Calculated properties

Calculations on a (001)-oriented slab of yttrium cobalt aluminum germanide (Y2CoAl4Ge2) (slab thickness of about 10 Å, surface indexed in the ordered cell) with DFT-PBEsol yield a lattice parameter a of 4.084 angstrom, an average nearest-neighbour interatomic distance of 2.612 angstrom and a geometric thickness (center to center of the outermost atoms) of 6.892 angstrom. With v2-sregTM, we obtain for the D022 VPd3(100) surface (film 3.8 angstroms in thickness) (remark: not the ground state) a net magnetization of 0.44 μB/atom. Calculations on a (100)-oriented surface of orthorhombic titanium germanide (Ti5Ge) (Cmmm) (film 5.8 angstroms in thickness) with r²SCAN+SOC yield a theoretical band gap of 0.00 eV. Calculations on Fe(Mo) (site 1 of 3) in hexagonal Mo2STe3 (P-6m2) (1 out of 12) with rVV10 (remark: doubtful) yield a total spin magnetic moment of the cell of 2.038 μ_B. With DFT (LDA), we obtain for a (0001)-oriented slab of intermetallic Ru4Co (film thickness ~11 Å, {111}-oriented with respect to the parent cubic axes, Fe in place of the outermost Ru) (remark: doubtful) a net magnetization of 0.40 μB/atom. With r²SCAN+D3(BJ)-ATM, we obtain for P(Se) (site 3 of 4) in hexagonal tungsten molybdenum selenide (WMo3Se8) (P-6m2) (P doping level: 12.5%) (remark: doubtful) a total spin magnetic moment of the cell of 0.209 μ_B and a maximum site-projected spin moment of 0.069 μ_B. With PET-OMat-S (machine-learned potential), we obtain for Ni(Co) (6-fold site) in mu-Ta6Co7 (1 out of 28) a substitutional energy of 0.00 eV. With vdW-DF-cx, we obtain for a neutral Te-on-Se antisite in Sn4SeTe3 (P2/c) (32-atom cell) (remark: doubtful: the cells may differ in a second way, such as a distortion that only some of them made, so their differences needn't come from the stated change) a theoretical ε(lowest unoccupied) − ε(highest occupied) of 0.000 eV.